Simulation summary

Q: What does r²SCAN give for Ca<sub>2</sub>RhAgN [P4/mmm]?
A: The ΔE<sub>f</sub> is -0.61 eV/atom.

Task: estimate the r²SCAN+rVV10 result for RbNaLiAs [R3m].
Answer: ΔE<sub>f</sub> -0.55 eV/atom

Q: What does r²SCAN+U give for Ba<sub>2</sub>NpMoO<sub>6</sub> [I4/m]?
A: The ΔE<sub>f</sub> is -3.02 eV/atom.

Task: estimate the r²SCAN result for ordered Sr<sub>0.25</sub>Ca<sub>0.75</sub>Sn<sub>3</sub> [P4/mmm].
Answer: ΔE<sub>f</sub> -0.36 eV/atom

Task: estimate the r²SCAN result for La<sub>4</sub>Ru<sub>2</sub>Ag<sub>5</sub> [P2/m].
Answer: ΔE<sub>f</sub> -0.22 eV/atom

Q: What does r²SCAN give for Li<sub>2</sub>MgNpSe<sub>4</sub> [P2/m]?
A: The ΔE<sub>f</sub> is -1.53 eV/atom.

Q: What does r²SCAN give for YMgAgGa [F-43m]?
A: The ΔE<sub>f</sub> is -0.44 eV/atom.

Q: What does r²SCAN+U give for Bi<sub>2</sub>FeSbO<sub>8</sub> [Cmmm]?
A: The ΔE<sub>f</sub> is -1.34 eV/atom.

Task: estimate the r²SCAN result for inverse perovskite Dy<sub>3</sub>InN.
Answer: ΔE<sub>f</sub> -1.20 eV/atom

Task: estimate the r²SCAN result for ZrCu<sub>4</sub>Al<sub>2</sub> [P2<sub>1</sub>/m].
Answer: ΔE<sub>f</sub> -0.29 eV/atom

Q: What does r²SCAN give for MgZn<sub>2</sub>Al<sub>3</sub> [Immm]?
A: The ΔE<sub>f</sub> is 0.00 eV/atom.

Q: What does r²SCAN+rVV10 give for DyLa2Tl3Te6 [C2/m]?
A: The ΔE<sub>f</sub> is -1.29 eV/atom.

Q: What does r²SCAN give for PdPt<sub>3</sub>Sb<sub>8</sub> [R-3]?
A: The ΔE<sub>f</sub> is -0.48 eV/atom.

Q: What does r²SCAN give for Ba2ScPd7P3 [I-4m2]?
A: The ΔE<sub>f</sub> is -0.89 eV/atom.

Task: estimate the r²SCAN+rVV10 result for C<sub>14</sub>H<sub>18</sub>N<sub>4</sub>O<sub>12</sub>Zn [P-1].
Answer: ΔE<sub>f</sub> -0.56 eV/atom

Task: estimate the r²SCAN+rVV10 result for RbZn<sub>2</sub>NpCl<sub>8</sub> [R-3].
Answer: ΔE<sub>f</sub> -1.90 eV/atom